Calculated properties

LiBiGa6O12 (R-3) / r²SCAN+rVV10 / magnetic moment per atom 0.00 μB/atom
LiAgCdSiS4 (I-4), (101) surface / r²SCAN+rVV10 / surface energy γ 0.59 J m-2
monoclinic RbYHf$_2$O$_6$ (P2$_1$/c) / DFT-r2SCAN / cell volume per atom 14.3 Å³/atom
monoclinic GaSiAsTe$_2$ (Cc) / DFT-HSE06 / calculated lowest direct bandgap 1.28 eV / calculated SOC-corrected band gap 0.95 eV / density ρ 5.03 g/cm3 / E$_{compound}$ − E$_{competing}$ phases 92 meV per atom
Al2CrSe4 (C2/m) / r²SCAN+rVV10 / maximum on-site magnetic moment 3.45 μB / magnetisation μ$_{0M}$ 0.00 T
TmZrGa4 (Imm2), (103) surface / DFT-r2SCAN / r2SCAN E$_{ads}$(N$_2$, molecular) -0.86 eV
GaAl2N3 (Cmc21) / an optimally tuned hybrid (PBE-based, with a spin-orbit correction) / calculated optimally tuned hybrid-functional separation between the lowest direct gap and the fundamental gap 0.00 eV
orthorhombic ordered Rb$_{0.25}$K$_{0.75}$Te (Pmm2) / DFT-HSE06 / calculated band gap 1.11 eV